formula & space group & theory & calculated band gap [eV] \\
\hline
ordered Rb$_{0.75}$Li$_{0.25}$Ge$_{0.5}$Si$_{0.5}$ & Pnma & HSE06 & 1.87 \\